Calculated properties

Ge1 N2 O1 Si1 in P2_1, monoclinic, S_N center (next to 2 Ge and 1 Si), S doping level: 8.33%
functional: PBEsol
net spin magnetisation per cell: 1 μB
largest atomic spin magnetic moment: 0.138 μB

Ge7 Si5 in P3m1, trigonal, Bi_Si center (site 4 of 5), 1 out of 15
functional: vdW-DF-cx
remark: doubtful
net spin magnetisation per cell: 0.000 μB
largest atomic spin magnetic moment: 0.000 μB

Mn2 Na14 O9 in P-3, trigonal, H_O center (site 3 of 3), 1 out of 9
functional: r²SCAN
remark: doubtful: the moment doesn't fit the electron count, so bands are partly filled on this k-mesh
net spin magnetisation per cell: 10.13 μB
largest atomic spin magnetic moment: 4.347 μB

ZrNbCN in P4/mmm, V substituting for Zr, 25% V
functional: r²SCAN
remark: doubtful
net spin magnetisation per cell: 1.129 μB
largest atomic spin magnetic moment: 1.264 μB

hafnium orthosilicate in F-43m, cubic, Al_Si center, 1 out of 4
functional: PBE
net spin magnetisation per cell: 1 μB
largest atomic spin magnetic moment: 0.157 μB

Bi2Te3, Zn substituting for Bi in a sheet, 12.5% Zn
functional: r²SCAN
remark: doubtful: the moment doesn't fit the electron count, so bands are partly filled on this k-mesh
net spin magnetisation per cell: 0.774 μB
largest atomic spin magnetic moment: 0.070 μB

B2 N1 P1 in R3m, rhombohedral, V_P^0 center, supercell of 52 atoms
functional: PBEsol
remark: doubtful
net spin magnetisation per cell: 0.999 μB

Bi1 Fe1 O2 S1 in P4mm, tetragonal, Fe_Bi^0 center, supercell of 30 atoms
functional: LDA
net spin magnetisation per cell: 5 μB
largest atomic spin magnetic moment: 3.965 μB

Al3V3N8 in P-6, C substituting for N (next to 3 V), 12.5% C
functional: PBE
remark: doubtful
net spin magnetisation per cell: 0.234 μB
largest atomic spin magnetic moment: 0.100 μB

ordered GaP0.6As0.4 in Cm, monoclinic, V_As^0 center (site 2 of 2), supercell of 30 atoms
functional: HSE06
net spin magnetisation per cell: 1 μB
largest atomic spin magnetic moment: 0.145 μB

CdZn2O3 in P3m1, N substituting for O (next to 4 Zn), 16.7% N
functional: LDA
remark: doubtful
net spin magnetisation per cell: 0.250 μB
largest atomic spin magnetic moment: 0.137 μB

CuCrS2 in R3m, neutral H interstitial, 28-atom cell
functional: r²SCAN
net spin magnetisation per cell: 22 μB
largest atomic spin magnetic moment: 2.789 μB

ordered In0.5Ga0.5Se0.5Te0.5 in P-6m2, hexagonal, Ge_Ga center, -0.5% biaxial strain in the (0001) plane (indexed on the ordered cell), 1 in 8
functional: PBE+D3(BJ)
remark: doubtful: the moment doesn't fit the electron count, so bands are partly filled on this k-mesh
net spin magnetisation per cell: 0.667 μB
largest atomic spin magnetic moment: 0.078 μB

B3 Ga1 In2 N3 P3 in P31m, trigonal, P_i^0 center, supercell of 36 atoms
functional: r²SCAN
remark: doubtful
net spin magnetisation per cell: 0.904 μB

ordered Al0.75In0.25N in P-43m, cubic, Sn_In center, 1 out of 4
functional: HSE06
remark: doubtful
net spin magnetisation per cell: 0.000 μB
largest atomic spin magnetic moment: 0.000 μB

Sc2InAl3N6 in P31m, Ge substituting for N (next to 3 Al and 1 In), 1 in 18
functional: TPSS
net spin magnetisation per cell: 1 μB
largest atomic spin magnetic moment: 0.276 μB